formula	symmetry	case	theory	remark	result
La2ZnN2	I4/mmm	-	HSE06	-	density of states within about 0.4 eV of the Fermi energy 0.254 states/eV per atom
NbW3(110)	Fm-3m	d_slab = 4.5 Å	r²SCAN	-	mean nearest-neighbour distance 2.622 Å; extent of the slab's atomic coordinates along the surface normal 2.435 Å; minimum interatomic distance 2.595 Å
ZrCoCu2	I4/mmm	neutral Co_Cu, 36-atom simulation cell	BEEF-vdW	-	density of states within about 0.4 eV of the Fermi energy 0.387 states/eV per atom
RuCo2Ni	P4/mmm	Au_Ru, dopant: Au, 25%	r2SCAN+rVV10	-	density of states within about 0.4 eV of the Fermi energy 0.915 states/eV per atom; spin polarization around the Fermi energy -42.07 %; total spin moment m_s of the cell 22.68 μ_B; maximum local spin moment 2.069 μ_B
SrLaIr2Ge4(010)	Amm2	d_slab = 8.8 Å	r²SCAN	-	mean nearest-neighbour distance 2.608 Å; extent of the slab's atomic coordinates along the surface normal 7.218 Å; minimum interatomic distance 2.371 Å
Hg2ZnO3	Cmc21	-	PBEsol	-	formation energy -0.6 eV per atom
L12 FePd3	Pm-3m	Au substituting for Pd, 1 in 24	r²SCAN	doubtful	total spin moment m_s of the cell 35.23 μ_B
Hf2WIrO8(010)	Cmm2	d_slab = 10.2 Å	LDA	-	vacuum work function 5.0 eV
IrRhNi2(100)	I-4m2	d_slab = 3.6 Å	LDA	-	density of states within about 0.2 eV of the Fermi energy 2.117 states/eV per atom
Sc5BiSe4(010)	Immm	d_slab = 8.3 Å	r²SCAN	-	mean nearest-neighbour distance 2.687 Å; extent of the slab's atomic coordinates along the surface normal 6.361 Å; minimum interatomic distance 2.540 Å
Li8NbO6	R-3	S_O, dopant: S, 16.7%	r²SCAN	-	length of lattice vector c 16.16 Å; avg. dopant–NN distance (7 neighbors) 2.370 Å; relative change in volume per atom 15.55 %
Ti2VSi6	C222	-	TASK	-	density of states within about 0.2 eV of the Fermi energy 0.299 states/eV per atom
MnCu3Al4(110)	P4/mmm	d_slab = 4.1 Å	r²SCAN	-	specific surface energy 1.3 J m⁻²
Zr4RhGa	I422	-	r2SCAN+D3(BJ)+SOC	doubtful: it includes the strain energy of another functional's geometry	formation energy -0.6 eV per atom
Mg2CuInS4(100)	I-42m	d_slab = 5.6 Å	r²SCAN	-	specific surface energy 1.1 J m⁻²
Pt2NiCuAl2	R3m	neutral V_Al (site 1 of 2), 24-atom simulation cell	r²SCAN	-	density of states within about 0.4 eV of the Fermi energy 0.572 states/eV per atom